{"compound": "AgSbTe", "space_group": "C2/m", "method": "r²SCAN+D4+SOC", "mean density of states in a window of roughly ±0.2 eV centred on E_F [states/eV per atom]": 0.213}
{"compound": "N2Ti3", "space_group": "R-3m", "system": "keeping the Hf3N2 lattice", "method": "DFT (PBEsol)", "mean density of states in a window of roughly ±0.2 eV centred on E_F [states/eV per atom]": 0.621}
{"compound": "ordered Ru2ZnSn0.5Ge0.5", "space_group": "P4/mmm", "method": "LDA (VWN)", "mean density of states in a window of roughly ±0.2 eV centred on E_F [states/eV per atom]": 1.024}
{"compound": "Zr4CN2O", "space_group": "P2/m", "system": "on the lattice of Ti4CN2O", "method": "TM", "mean density of states in a window of roughly ±0.2 eV centred on E_F [states/eV per atom]": 0.260}
{"compound": "CaPt3SrZn", "space_group": "R3m", "method": "AM05", "mean density of states in a window of roughly ±0.2 eV centred on E_F [states/eV per atom]": 0.289}
{"compound": "Ni8Ru", "space_group": "I4/mmm", "method": "DFT-LDA", "mean density of states in a window of roughly ±0.2 eV centred on E_F [states/eV per atom]": 1.649, "spin polarisation near the Fermi level [%]": -27.15, "maximum site-projected spin moment [μB]": 0.891}
{"compound": "ZnInGe3", "space_group": "Cm", "method": "optB88-vdW", "remark": "doubtful", "mean density of states in a window of roughly ±0.2 eV centred on E_F [states/eV per atom]": 0.291}
{"compound": "YPtAu2", "space_group": "I4/mmm", "method": "BEEF-vdW", "mean density of states in a window of roughly ±0.2 eV centred on E_F [states/eV per atom]": 0.365, "average Fermi velocity [10⁵ m/s]": 6.503}
{"compound": "LaPdPt2Si2", "space_group": "P-3m1", "method": "r²SCAN+SOC", "mean density of states in a window of roughly ±0.2 eV centred on E_F [states/eV per atom]": 0.375}
{"compound": "Mg2Sn2Sr", "space_group": "I4/mmm", "system": "+2.4% strain along the [110] axis, no transverse cell relaxation", "method": "hybrid DFT (HSE06)", "mean density of states in a window of roughly ±0.2 eV centred on E_F [states/eV per atom]": 0.232, "strain-induced change in total energy [meV atom⁻¹]": 3.049, "σ (uniaxial, tension positive) [GPa]": 1.399}
{"compound": "Y6AlSn", "space_group": "P4/mmm", "method": "DFT (r2SCAN)", "mean density of states in a window of roughly ±0.2 eV centred on E_F [states/eV per atom]": 1.291}
{"compound": "AuCuSn", "space_group": "I4/mmm", "system": "ε_[110] = +4.5%, uniaxial", "method": "AM05", "mean density of states in a window of roughly ±0.2 eV centred on E_F [states/eV per atom]": 0.305, "σ (uniaxial, tension positive) [GPa]": 2.891}